First-principles data

Calculations on MoNi2 [P6_3/mmc] with DFT (PBEsol) yield an average DOS within approximately ±0.4 eV of the Fermi level of 1.457 states/eV per atom.

With RPBE, we obtain for TiMoS5 [Pmn21] (remark: doubtful: the cell's symmetry or starting geometry may have kept it from a lower structure) an average DOS within approximately ±0.4 eV of the Fermi level of 0.452 states/eV per atom.